Calculations on the reaction Hf-O + H2 → Hf-H + H-O of one molecule with one Hf-O bond in amorphous Hf2Si2O5N2 network (at one 1.96 Å bond picked for a low transition state, with the attacked Hf bonded to 4 O and 2 N, and the leaving O to 1 Si and 1 Hf at an angle of 131° to the bond, at the transition state) with r²SCAN+rVV10 (remark: a learned potential made the glass; the attacked bond doesn't fully break) yield a Bader charge on the attacked Hf atom of 2.48 e, a leaving O Bader charge of -1.42 e, a Bader charge of the molecule's attacking hydrogen of -0.49 e and a q_Bader(transferred H) of 0.50 e.